Calculated properties

formula, symmetry, system, method, remark, result
monoclinic gallia, -, "C interstitial, at the global minimum of its migration energy profile", hybrid DFT (HSE06), a rival form or path lies close; not checked against measurements, "trace of the relaxation volume tensor for q = +4, E_F at the VBM 15.0 Å3; relaxation volume (charge state +4, electron reservoir at the CBM) 44.7 Å3"
monoclinic hafnium dioxide, "P2_1/c, no. 14", "Ag interstitial, charge-state-specific ground-state geometry", DD-r2SCAN, not checked against measurements, "trace of the relaxation volume tensor for q = +2, E_F at the VBM 11.2 Å3; relaxation volume (charge state +2, electron reservoir at the CBM) 13.7 Å3"
wurtzite gallium(III) nitride, "P6_3mc, no. 186", "Ru interstitial, at the global minimum of its migration energy profile", DFT (r2SCAN), not checked against measurements, "trace of the relaxation volume tensor for q = +2, E_F at the VBM 14.4 Å3; relaxation volume (charge state +2, electron reservoir at the CBM) 25.8 Å3"
alpha-MoSi2, I4/mmm, Sn on Si's site, RPBE, not checked against measurements, trace of the relaxation volume tensor 9.9 Å3; slope of the defect formation energy versus biaxial strain in the (001) plane (tensile positive) -173 meV/%; formation energy change per unit tensile strain under [100] uniaxial stress -65 meV/%
alpha-quartz silicon dioxide, "P3_221, no. 154", "Cr interstitial, at the global minimum of its migration energy profile", DFT (r2SCAN), a rival form or path lies close; not checked against measurements, Ω_rel at q = 0 27.8 Å3
diamond cubic Si, Fd-3m, "N on Si's site next to interstitial O, in its lowest form at each charge", DFT (r2SCAN), -, "trace of the relaxation volume tensor for q = -1, E_F at the VBM -9.9 Å3; relaxation volume (charge state -1, electron reservoir at the CBM) -7.1 Å3; lower bound over defect orientations of the formation energy change per unit tensile biaxial strain in the (001) plane, charge -1, Fermi level at VBM 69 meV/%; maximum dE_f/dε over defect orientations for biaxial tensile strain in the (001) plane, q = -1, E_F at the VBM 87 meV/%; strain sensitivity of the defect formation energy under [110] uniaxial tensile stress, signed minimum over orientations (q = -1, Fermi level at VBM) -92 meV/%; max. dE_f/dε over orientations (uniaxial stress ∥ [110], tensile ε > 0, q = -1, E_F = E_VBM) 160 meV/%"
WSi2, I4/mmm, Co on Si's site, DFT (r2SCAN), -, "Ω_rel (supercell size: 225 sites) 1.4 Å3; shortest defect–Si distance 2.48 Å; Bader charge of the Co defect atom 0.02 e; on-site magnetic moment of the Co point defect, component along the net moment of the supercell 1.85 μ_B"
C, Fd-3m, "Mn on C's site, in its lowest form at each charge", hybrid DFT (HSE06), -, "Ω_rel at q = 0 8.7 Å3; biaxial strain coefficient of the defect formation energy ((001) plane, tensile positive), lowest value over all orientations, charge state 0 -471 meV/%; upper bound over defect orientations of the formation energy change per unit tensile biaxial strain in the (001) plane, defect charge 0 -410 meV/%; minimum ∂E_form/∂ε over orientations, uniaxial tension along [110] with lateral relaxation, charge state 0 -233 meV/%; strain derivative of the defect formation energy for uniaxial stress along [110] (tensile strain positive), charge state 0, maximum over defect orientations -203 meV/%"
boron nitride, "F-43m, no. 216", "Cr-on-B substitution, charge-state-specific ground-state geometry", DD-r2SCAN, not checked against measurements, "Ω_rel at q = 0 10.4 Å3; biaxial strain coefficient of the defect formation energy ((001) plane, tensile positive), lowest value over all orientations, charge state 0 -472 meV/%; upper bound over defect orientations of the formation energy change per unit tensile biaxial strain in the (001) plane, defect charge 0 -394 meV/%; minimum ∂E_form/∂ε over orientations, uniaxial tension along [110] with lateral relaxation, charge state 0 -308 meV/%; strain derivative of the defect formation energy for uniaxial stress along [110] (tensile strain positive), charge state 0, maximum over defect orientations -168 meV/%"
monoclinic zirconium oxide, "P2_1/c, no. 14", "Pd-on-Zr substitution, charge-state-specific ground-state geometry", hybrid DFT (HSE06), not checked against measurements, "trace of the relaxation volume tensor for q = -1, E_F at the VBM 2.1 Å3; relaxation volume (charge state -1, electron reservoir at the CBM) 2.7 Å3"
beta-trisilicon tetranitride, -, "S-on-N substitution, charge-state-specific ground-state geometry", hybrid DFT (HSE06), a doubtful state; not checked against measurements, "trace of the relaxation volume tensor for q = -1, E_F at the VBM 9.9 Å3; relaxation volume (charge state -1, electron reservoir at the CBM) 7.7 Å3; strain derivative of the defect formation energy, dE_f/dε, for biaxial tension in the (001) plane, q = -1, E_F at the VBM -372 meV/%; strain sensitivity of the defect formation energy under [100] uniaxial tensile stress, signed minimum over orientations (q = -1, Fermi level at VBM) -175 meV/%; max. dE_f/dε over orientations (uniaxial stress ∥ [100], tensile ε > 0, q = -1, E_F = E_VBM) -50 meV/%"
theta-aluminium oxide, "C2/m, no. 12", "Ge interstitial, at the global minimum of its migration energy profile", DFT (r2SCAN), not checked against measurements, Ω_rel at q = 0 21.6 Å3
TiSi, Pnma, off-center F on Ti's site, DFT (r2SCAN), another form has nearly the same energy, Ω_rel (supercell size: 192 sites) 3.8 Å3; shortest defect–Si distance 1.76 Å; off-center displacement of the F defect atom 1.30 Å; Bader charge of the F defect atom -0.95 e
hafnium zirconate, "Pc, no. 7", "He interstitial, ordered alloy, at the energy minimum of the migration path", hybrid DFT (HSE06), a rival form or path lies close; not checked against measurements, Ω_rel at q = 0 4.1 Å3
bixbyite indium sesquioxide, -, "Co interstitial, at the global minimum of its migration energy profile", DFT (r2SCAN), a rival form or path lies close; not checked against measurements, "trace of the relaxation volume tensor for q = +2, E_F at the VBM 7.9 Å3; relaxation volume (charge state +2, electron reservoir at the CBM) 18.7 Å3"
hafnium orthosilicate, "I4_1/amd, no. 141", "pair made of a F-on-O substitution and a H interstitial, charge-state-specific ground-state geometry", DD-r2SCAN, the pair may not be bound; not checked against measurements, "trace of the relaxation volume tensor for q = +2, E_F at the VBM 3.4 Å3; relaxation volume (charge state +2, electron reservoir at the CBM) 11.2 Å3; strain derivative of the defect formation energy, dE_f/dε, for biaxial tension in the (001) plane, q = +2, E_F at the VBM -58 meV/%; strain sensitivity of the defect formation energy under [100] uniaxial tensile stress, signed minimum over orientations (q = +2, Fermi level at VBM) -28 meV/%; max. dE_f/dε over orientations (uniaxial stress ∥ [100], tensile ε > 0, q = +2, E_F = E_VBM) -27 meV/%"
alpha-titanium, -, substitutional Zr impurity, DFT-PBEsol, this method missed its lab check, trace of the relaxation volume tensor 5.8 Å3; slope of the defect formation energy versus biaxial strain in the (001) plane (tensile positive) -51 meV/%; formation energy change per unit tensile strain under [100] uniaxial stress -15 meV/%
theta-tantalum mononitride, "P-6m2, no. 187", "pair made of a Ga-on-Ta substitution and a vacancy on the Ta sublattice, at the global minimum of its migration energy profile", DFT-PBEsol, a rival form or path lies close; not checked against measurements, trace of the relaxation volume tensor -3.5 Å3
lanthanum disilicide, "I4_1/amd, no. 141", Si self-interstitial, DFT (r2SCAN), -, Ω_rel (supercell size: 216 sites) 24.9 Å3; shortest defect–Si distance 2.39 Å; Bader charge of the Si defect atom -0.61 e
indium gallium zinc oxide, "P2/m, no. 10", "Sb-on-Ga substitution, ordered cations, ground-state configuration in each charge state", DFT (r2SCAN), not checked against measurements, "trace of the relaxation volume tensor for q = +2, E_F at the VBM 13.0 Å3; relaxation volume (charge state +2, electron reservoir at the CBM) 19.4 Å3; strain derivative of the defect formation energy, dE_f/dε, for biaxial tension in the (001) plane, q = +2, E_F at the VBM 44 meV/%; ∂E_form/∂ε for [100] uniaxial loading with free lateral relaxation, tensile strain positive, charge +2, Fermi energy at the VBM -10 meV/%"
CaSi2, R-3m, "Si vacancy, the 6c Si site whose nearest neighbor is Si at 2.43 Å", DFT (r2SCAN), -, Ω_rel (supercell size: 192 sites) 3.7 Å3; vacancy-to-nearest-Si distance 2.48 Å
YSi, Cmcm, off-center N on Si's site, DFT (r2SCAN), another form has nearly the same energy, Ω_rel (supercell size: 192 sites) -1.2 Å3; shortest defect–Y distance 2.15 Å; off-center displacement of the N defect atom 1.08 Å; Bader charge of the N defect atom -1.80 e
Cu, Fm-3m, "Au on Cu's site next to a vacancy of Cu, in the lowest form on its migration path", DFT (r2SCAN), a rival form or path lies close; the same calculation in PBEsol missed its lab check, trace of the relaxation volume tensor 2.7 Å3
sinoite (disilicon dinitride oxide), -, "pair made of a F-on-O substitution and a H interstitial, charge-state-specific ground-state geometry", DD-r2SCAN, not checked against measurements, "trace of the relaxation volume tensor for q = -2, E_F at the VBM 3.2 Å3; relaxation volume (charge state -2, electron reservoir at the CBM) -17.1 Å3; strain derivative of the defect formation energy, dE_f/dε, for biaxial tension in the (001) plane, q = -2, E_F at the VBM 7 meV/%; ∂E_form/∂ε for [100] uniaxial loading with free lateral relaxation, tensile strain positive, charge -2, Fermi energy at the VBM 0 meV/%"
2H-aluminium nitride, -, "S interstitial, at the global minimum of its migration energy profile", hybrid DFT (HSE06), not checked against measurements, Ω_rel at q = 0 18.7 Å3
IrSi, Pnma, "N trapped at a vacancy of Ir, N next to 3 Si and 1 Ir", DFT (r2SCAN), "rough, from a coarse k-mesh", trace of the relaxation volume tensor -2.7 Å3
θ-copper dialuminide, "I4/mcm, no. 140", Y-on-Al substitution, RPBE, not checked against measurements, trace of the relaxation volume tensor 14.8 Å3; slope of the defect formation energy versus biaxial strain in the (001) plane (tensile positive) -14 meV/%; formation energy change per unit tensile strain under [100] uniaxial stress -4 meV/%
3C-SiC, F-43m, "Ru on Si's site, in its lowest form at each charge", hybrid DFT (HSE06), not checked against measurements, "Ω_rel at q = 0 5.2 Å3; dE_f/dε for biaxial strain in the (001) plane, tension positive, q = 0 -100 meV/%; ∂E_form/∂ε for [110] uniaxial loading with free lateral relaxation, tensile strain positive, charge 0 -53 meV/%"
zinc-blende indium(III) phosphide, "F-43m, no. 216", "O interstitial, charge-state-specific ground-state geometry", DFT (r2SCAN), -, "Ω_rel at q = 0 13.8 Å3; biaxial strain coefficient of the defect formation energy ((001) plane, tensile positive), lowest value over all orientations, charge state 0 -69 meV/%; upper bound over defect orientations of the formation energy change per unit tensile biaxial strain in the (001) plane, defect charge 0 -45 meV/%; minimum ∂E_form/∂ε over orientations, uniaxial tension along [110] with lateral relaxation, charge state 0 -69 meV/%; strain derivative of the defect formation energy for uniaxial stress along [110] (tensile strain positive), charge state 0, maximum over defect orientations 3 meV/%"
ZB gallium(III) arsenide, -, "As-on-Ga antisite, charge-state-specific ground-state geometry", DFT (r2SCAN), -, "Ω_rel at q = 0 11.5 Å3; dE_f/dε for biaxial strain in the (001) plane, tension positive, q = 0 -59 meV/%; ∂E_form/∂ε for [110] uniaxial loading with free lateral relaxation, tensile strain positive, charge 0 -29 meV/%"
tantalum metal, "Im-3m, no. 229", substitutional Te impurity, DFT (r2SCAN), -, Ω_rel (supercell size: 216 sites) 3.0 Å3; shortest defect–Ta distance 2.93 Å; Bader charge of the Te defect atom -1.05 e
aluminium, "Fm-3m, no. 225", substitutional Ca impurity, DFT (r2SCAN), -, Ω_rel (supercell size: 216 sites) 18.4 Å3; shortest defect–Al distance 2.93 Å